Calculated properties

| formula | theory | remark | result |
|---|---|---|---|
| F-43m YNiBi(110) on F-43m SiC(110) | r2SCAN+rVV10 | - | work of separation (WoS) 2.59 J/m²; shortest nearest-neighbor distance across the interface 1.96 angstrom; interface dipole barrier -1.43 eV |
| Pd3Tc/SiO2 | r2SCAN | a learned potential made the glass | effective metal work function 4.543 eV; workfunction of the detached gate metal 4.689 eV; unrelaxed W_sep 0.381 J/m² |
| P63/mmc Ti2AlN(0001) on Fd-3m MgAl2O4(111) | r2SCAN+rVV10 | - | shortest nearest-neighbor distance across the interface 2.12 angstrom |
| Ru3Ta/ZrO2 | r2SCAN with HSE06 band edges | a learned potential made the glass; doubtful | Schottky barrier to the valence band 3.611 eV |